Simulation summary

crystal & case & functional & remark & quadrupole coupling C_Q of ¹⁷O [MHz] \\
\hline
amorphous Ga-Zn oxide (Ga:Zn = 1:5) & O atom (bonded to 1 Ga and 2 Zn; 2.88 Å from the defect) at an O vacancy holding two H (charge 0; as two H on metals; the missing O was bonded to 4 Zn; nearest metals Zn at 1.6 Å, Zn at 2.1 Å, Zn at 2.1 Å, Zn at 2.7 Å and Zn at 3.5 Å) & HSE06 on r²SCAN geometries & such values missed their lab check; a learned potential made the glass; includes a lasting rearrangement of the glass & 5.09 \\